Computed values

PBEsol0 gives Ge4Te3S (space group Pm-3m) (remark: doubtful: it includes the strain energy of another functional's geometry) an energy of mixing from GeS and GeTe in the Fm-3m structure of 69.82 meV/atom.